Simulation summary

| formula | symmetry | system | functional | result |
|---|---|---|---|---|
| Ti4Cu2O | Fd-3m | Ag substituting for Cu, 1 in 8 | r²SCAN | density of states within about 0.4 eV of the Fermi level 0.625 states/eV per atom; spin polarisation near the Fermi level -20.63 %; net spin moment of the cell 9.066 μB; largest spin moment on one atom 0.453 μB |
| low-pressure Mg3BN3 | - | Pd at the B position (Pd_B), 1 out of 8 | optB86b-vdW | net spin moment of the cell 1.001 μB; largest spin moment on one atom 0.445 μB |
| Mg3SeTe2 | Cc, monoclinic | (010) face, thickness t = 20.0 Å | HSE | calculated band gap 3.22 eV |
| Co6BSn2 | Fm-3m, cubic | - | r²SCAN | bulk modulus 202 GPa |